Simulation summary

Crystal  Functional  Remark  Result
junction between β-Al<sub>1.5</sub>Ga<sub>0.5</sub>O<sub>3</sub> and β-Al<sub>0.5</sub>Ga<sub>1.5</sub>O<sub>3</sub>, (−201) orientation, at the in-plane lattice constant of β-Al<sub>1.5</sub>Ga<sub>0.5</sub>O<sub>3</sub>  a dielectric-dependent hybrid + SOC  this method failed a lab check: barrier for holes  hole barrier from the first layer into the second -0.337 eV
junction between CdS<sub>0.3125</sub>Se<sub>0.6875</sub> and Al<sub>0.875</sub>Ga<sub>0.125</sub>Sb, (110) orientation, at the in-plane lattice constant of Al<sub>0.875</sub>Ga<sub>0.125</sub>Sb  HSE06 + SOC  -  hole barrier from the first layer into the second -1.281 eV; calculated first layer's gap 1.408 eV; calculated second layer's gap 1.471 eV
junction between K<sub>0.5</sub>Ag<sub>0.5</sub>TaO<sub>3</sub> and Sr<sub>0.5</sub>Pb<sub>0.5</sub>SnO<sub>3</sub>, (001) orientation, at the in-plane lattice constant of Sr<sub>0.5</sub>Pb<sub>0.5</sub>SnO<sub>3</sub>  a dielectric-dependent hybrid + SOC  -  hole barrier from the first layer into the second -0.326 eV; calculated first layer's gap 3.534 eV; calculated second layer's gap 3.290 eV
junction between LaScO<sub>3</sub> and La<sub>0.5</sub>Y<sub>0.5</sub>In<sub>0.25</sub>Lu<sub>0.75</sub>O<sub>3</sub>, (001) orientation, at the in-plane lattice constant of La<sub>0.5</sub>Y<sub>0.5</sub>In<sub>0.25</sub>Lu<sub>0.75</sub>O<sub>3</sub>  a dielectric-dependent hybrid + SOC  -  hole barrier from the first layer into the second -0.258 eV; calculated first layer's gap 6.086 eV; calculated second layer's gap 5.881 eV